ScHfN2F (space group P-6m2) / DFT (LDA) / calculated band gap 0.00 eV
Pb2HfTiO6 (space group P4/mmm) / PBEsol+U / calculated smallest direct gap 2.150 eV
In3NPAs (space group Cm), +1.6% uniaxial strain along [001] / PET-OMAD-S (machine-learned potential) / energy relative to the unstrained cell 0.909 meV/atom / uniaxial stress, positive in tension 0.813 GPa
MgAl2ZrO6 (space group P4/mmm) / DFT-PBEsol / lowest optical phonon at the zone centre (negative if imaginary) -236.8 cm⁻¹ / mean electronic relative permittivity 5.200